Calculated properties

Compound & Symmetry & Functional & Result \\
\hline
Cl2S & #19 & r²SCAN+rVV10 & S 3p orbital occupancy per atom 3.7; centroid of the occupied S 3p PDOS (E_VBM = 0) -3.62 eV; Cl 3p orbital occupancy per atom 5.1; centroid of the occupied Cl 3p PDOS (E_VBM = 0) -3.46 eV \\
F8In2MoNa & #12 & r²SCAN+U & F 2p orbital occupancy per atom 5.6; centroid of the occupied F 2p PDOS (E_VBM = 0) -4.31 eV \\
C15H11Br2MnN3 & #15 & r²SCAN+rVV10 & Mn 3d orbital occupancy per atom 5.2; centroid of the occupied Mn 3d PDOS (E_VBM = 0) -2.13 eV; C 2p orbital occupancy per atom 2.6; centroid of the occupied C 2p PDOS (E_VBM = 0) -5.94 eV; N 2p orbital occupancy per atom 3.4; centroid of the occupied N 2p PDOS (E_VBM = 0) -5.31 eV \\
Ni2RuY6 & #71 & r2SCAN & Y 4d orbital occupancy per atom 2.1; Y 4d-band center vs. EF (occupied states) -1.52 eV; Ni 3d orbital occupancy per atom 8.9; Ni 3d-band center vs. EF (occupied states) -2.01 eV; Ru 4d orbital occupancy per atom 7.5; Ru 4d-band center vs. EF (occupied states) -1.66 eV \\